DFT results

Task: estimate the r²SCAN result for Na2LiVS4 in Pmn21.
Answer: ΔE(VB1–VB2) 0.15 eV

Task: estimate the r²SCAN+rVV10 result for Sr2HgSbAs in Cmc21.
Answer: theoretical minimum direct band gap with spin-orbit coupling 0.13 eV

Task: estimate the r²SCAN result for Hf2Si in P-62m.
Answer: average volume per atom 18.9 Å^3/atom

Q: What does r²SCAN give for Ti4GeSiN2 in P-6m2?
A: The ε2 at 3 eV excluding the intraband (Drude) term is 14 and the ε2 at 5 eV excluding the intraband (Drude) term is 11.

Task: estimate the r²SCAN result for Ca2Pt5Be4 in Fmmm.
Answer: plasma frequency ωp 4.08 eV, root mean square (RMS) electron velocity on the Fermi surface 6.59 ×10⁵ m/s, ρ0 × λ 21.8 ×10⁻¹⁶ Ω m², min. plasma freq. 2.13 eV, ωp,max 5.77 eV and ρλ product along the best axis 12.4 ×10⁻¹⁶ Ω m²

Task: estimate the r²SCAN result for Y5MgS6 in C2/m.
Answer: Re(ε) at 633 nm -6.8 and absorptive part ε2 of the complex permittivity for 633 nm light 3.4

Q: What does r²SCAN give for Zr3Ti3Au2 in Pmm2?
A: The logarithmic derivative of the magnetic moment with respect to volume is 3.49 and the incompressibility K is 129 GPa.

Task: estimate the r²SCAN+U result for Ni3Fe2Sb(PO4)6 in R3.
Answer: product of resistivity and electron mean free path along the least favourable axis 301 ×10⁻¹⁶ Ω m² and spin polarisation of the current 100 %

Task: estimate the r²SCAN+rVV10 result for Cs2SrPbCl6 in Fm-3m.
Answer: n(Cs 5p) per atom summed over filled states 6.0, centroid of the occupied Cs 5p PDOS (E_VBM = 0) -7.07 eV, n(Pb 6s) per atom summed over filled states 2.0, centroid of the occupied Pb 6s PDOS (E_VBM = 0) -5.50 eV, n(Pb 6p) per atom summed over filled states 1.3 and n(Cl 3p) per atom summed over filled states 5.7

Q: What does r²SCAN give for HfZr2TaN4 in P2/m?
A: The fraction of daylight transmitted by a 10-nm-thick film is 50 %, the width of the hyperbolic region is 0.00 eV and the interband ε2 averaged over 800–2500 nm is 22.

Q: What does r²SCAN give for Sc2Ni3Rh3 in Pmmm?
A: The unscreened Drude plasma energy is 4.51 eV, the minimum Drude plasma frequency over polarization directions is 4.27 eV, the first (lowest) plasmon energy is 10.81 eV, the solar absorptance at zero transmittance is 39 %, the fraction of daylight transmitted by a 10-nm-thick film is 19 % and the width of the hyperbolic region is 0.00 eV.

Task: estimate the r²SCAN+rVV10 result for C18H18N8Pd in P-1.
Answer: bulk modulus divided by modulus of rigidity 2.44, longitudinal acoustic velocity 3.44 km/s, shear wave velocity 1.77 km/s, average sound velocity 1.98 km/s, ΘD 282 K and glass limit of κ_lat 0.89 W/m-K